[ωB97M-V//r2SCAN+rVV10] H-saturated Si(100)-(2×1) dimer surface, one H per dimer atom, reaction Si-H* + HfCl4 → Si-Cl* + HfHCl3 (ligand's swap with surface hydrogen), 1.18 nm² cell (remark: not checked against measurements): activation barrier from the adsorbed state = 1.23 eV, apparent barrier referenced to separated reactants = 0.68 eV, energy barrier of the reverse surface reaction, from adsorbed products = 0.34 eV, overall energy barrier including desorption (largest rise from any state to a later one) = 1.63 eV
[r2SCAN on r2SCAN+rVV10 geometries] bare (100) face of TiN, C atom (bonded to 3 H and Si; one of 3 alike) of intact adsorbed trimethyl(pyrrolidino)silane, coverage 0.86 per nm² (remark: the hole is probably overscreened in this small cell): atoms-in-molecules (AIM) charge on C with the core vacancy present and its charge counted = -1.48 e, ΔN_Bader of the adsorbate (core-hole state minus ground state, overestimates charge transfer) = 0.55
[r2SCAN+rVV10] Ru(0001) slab with an ordered (2×2) overlayer of O adatoms in threefold hcp positions (¼ monolayer), surface Ru atom (bonded to 9 Ru, and to Cl of the adsorbate; 1.2 Å below the adsorbate-free surface's top heavy atom; one of 2 alike) beside intact adsorbed HfCp2Cl2, coverage 0.99 per nm²: lower end of the Ru–Ru bond-length range = 2.58 angstrom, upper end of the Ru–Ru bond-length range = 2.74 angstrom, interatomic distance of the Ru-Cl bond (substrate to adsorbate) = 2.48 angstrom
[HSE06 on r2SCAN+rVV10 geometries] isolated slab with 2 metal-atom layers built from bulk antipolar Pbca HfO2 in the (010) orientation, indexed on a 10.0 × 5.2 × 5.0 Å cell, bare (remark: not checked against measurements; the film left that phase as it relaxed, and what it became depends on the search; the k-mesh can miss a band edge): VBM depth below the mean vacuum level of the two faces = 9.14 eV, EA (average of both surfaces) = 3.54 eV, calculated band gap (counting any surface states) = 5.59 eV
[scalar-relativistic MP2] isolated neutral Ne–Ag atom pair, lowest electronic state found, head-on collision, by centre-of-mass energy (remark: not checked against measurements): r_min(E = 1000 eV) = 0.4888 angstrom, r_min(E = 3000 eV) = 0.3205 angstrom
[r2SCAN+rVV10] hydroxylated ZrO2(-111) in the monoclinic phase, with 4.5 bridging OH/nm², reaction Ru(tmm)(CO)3 → RuC7H6O3* (in which its C bonds to the surface's O; Ru(tmm)(CO)3 = tricarbonyl(trimethylenemethane)ruthenium), 1.33 nm² cell: q_Bader of the reacting C atom at the transition state = 1.12 e
[r2SCAN+rVV10] O-deficient t-Hf0.5Zr0.5O2 (P42/nmc) with 1.56% of O sites vacant and uncompensated, stress-free, one quasi-random Hf16Zr16O63 cell (remark: not checked against measurements): min(apc, bpc, cpc) = 5.062 angstrom, median of the three pseudocubic lattice parameters = 5.062 angstrom, longest pseudocubic lattice parameter = 5.183 angstrom
[ωB97M-V/SMD//B3LYP-D4 with 12 explicit outer waters] reaction of [Hf(OH)4(H2O)2] with C6H8O7 in water to give [Hf(C6H5O7)(OH)(H2O)3] and 2 H2O, ligand, in any protonation state: citrate (remark: not checked against measurements, and ωB97M-V/SMD's mean absolute error on binding constants is 1.8 log units): log Keq at 25 °C = 14.9, standard reaction Gibbs energy at 25 °C = -84.9 kJ/mol
[DFT (PBEsol)] amorphous SiO2 surface with 4.1 OH groups per nm², band of the torsion of OH bonded to Si (one mode per cell) at the reacting site before the step O-H* + O-Hf(C5H5)(NMe2)2* → (O)2Hf(C5H5)(NMe2)* + HNMe2 (earlier: HfCp(NMe2)3 binds at O-H and loses NMe2 as HNMe2), 1.5 nm² cell (remark: not checked against measurements; one small patch, and a learned potential made the glass): IIR per cell (E ⊥ surface) = 5.9 km/mol
[a mean-field microkinetic model on r2SCAN+rVV10//rev-vdW-DF2 (worse than guessing on published processes)] thermal ALD of Mo on Mo(110) from Mo(CH2CHCH2)4, then O3, doses: 10 Pa for 2 s then 100 Pa for 10 s, with 5 s purges (remark: this model missed its lab check; the precursor already loosens a ligand as it lands; the model has no sink for the precursor's carbon, so any that stays limits growth; saturation is unsure, as dense layers rebuild the surface; no growth of Mo, with solid MoO2 favoured; that may be false, as this functional puts deposition too far uphill): net growth per cycle of molybdenum at a deposition temperature of 100 °C = 0.00 atoms/nm², net growth per cycle of molybdenum at a deposition temperature of 200 °C = 0.00 atoms/nm², net growth per cycle of molybdenum at a deposition temperature of 300 °C = 0.00 atoms/nm², net growth per cycle of molybdenum at a deposition temperature of 400 °C = 0.00 atoms/nm²
[LAK on r2SCAN geometries] a-InZnO (In:Zn = 1:1), O atom (neighbours In at 2.05 Å (which has 4 O), Zn at 2.10 Å (4 O), Zn at 2.11 Å (4 O), In at 2.19 Å (5 O); 2.87 Å from the defect) at an O vacancy (charge +1; the missing O was bonded to 4 In; nearest metals In at 2.1 Å, In at 2.3 Å, In at 2.4 Å, In at 2.4 Å and Zn at 3.3 Å) (remark: not checked against measurements; a learned potential made the glass; it may ionize in a larger cell; this form is never the stable one in HSE06): ¹⁷O Fermi contact term = -35.3 MHz, ¹⁷O hyperfine tensor eigenvalue closest to zero = -29.1 MHz, intermediate-magnitude principal component of the oxygen-17 hyperfine interaction = -29.3 MHz, ¹⁷O HFC tensor principal value of greatest magnitude = -47.6 MHz
[rev-vdW-DF2//r2SCAN+rVV10] clean W(110) surface, dichlorobis(cyclopentadienyl)hafnium adsorbed on a full inhibitor layer of acetic acid (bound by AcOH → C2H3O2* + ½ H2; 7.4 per nm²), less one molecule per cell,, 1.48 nm² cell (remark: not checked against measurements; its electronic state is in doubt): adsorption energy for molecular (undissociated) adsorption, negative if favourable = -0.38 eV
[RPBE] C11b WSi2 with Cu substituted on W sites at the (103)[010] symmetric tilt grain boundary, one solute atom per 1.00 nm² (remark: not checked against measurements): impurity segregation energy at the most favourable site with respect to a substitutional lattice site in bulk WSi2 (negative = exothermic) = -0.80 eV
[HSE06+D3(BJ)//r2SCAN+rVV10] Ag_2 supported on hydroxylated α-Al2O3 (0001) with 15.3 bridging OH/nm², lowest form found, unreacted with the surface (remark: the same calculation in r2SCAN+rVV10 missed its lab check): Eb = [n E_adatom/slab − E_cluster/slab − (n − 1) E_slab]/n = 0.78 eV, dissociation energy for loss of one atom as an isolated adatom = 1.56 eV, energy released per atom on forming the adsorbed cluster from free gas-phase atoms (positive if exothermic) = 1.31 eV
[HSE06 hybrid DFT] Pca2₁ ZrO2 with 6.25% Zn on cation sites, compensated by vacancies on 3.12% of O sites, stress-free, one quasi-random Zr30Zn2O62 cell, single domain, axis 1 the long one and 3 along the polarization as counted from fluorite (remark: not checked against measurements): elastic stiffness C44 = 70 GPa, elastic stiffness C55 = 63 GPa, elastic stiffness C66 = 85 GPa
[ωB97M-V//ωB97X-D3(BJ)] gas-phase dissociation GeH2(tBu)⁺ → GeH(tBu) + H⁺ (remark: not checked against measurements): ΔE of dissociation at 0 K = 8.87 eV